{"compound": "monoclinic AuAlSeS", "space_group": "Cm", "method": "LDA", "mixing energy relative to AuAlS2 and AuAlSe2 in the R-3m structure [meV/atom]": 6.064}